Calculated properties

DFT-LDA run on Mo3 Ta4 W2 (space group No. 164) finished: formation energy = -0.15 eV per atom